Calculated properties

O₃ on GaN(101̄0) capped by one F per surface Ga and one H per surface N, coverage 1.01 per nm², intact; r2SCAN+rVV10; shortest hydrogen bond (N-H···O, from the surface's H to the acceptor) 2.22 Å; largest change in O-O bond length on adsorption -0.002 Å